Computed values

1. tetragonal Zn₂TiO₄ in P4₃22, Cl_O, Wyckoff 8d, x = 0.02, y = 0.26, z = 0.25, optimal growth conditions for forming this defect: r2SCAN with HSE06 band edges (remark: further charges may be stable) defect formation energy at mid-gap 0.16 eV
2. orthorhombic La₂Ni₉In in Cmmm: r2SCAN + spin-orbit coupling La orbital moment for magnetization along the b axis -0.005 μB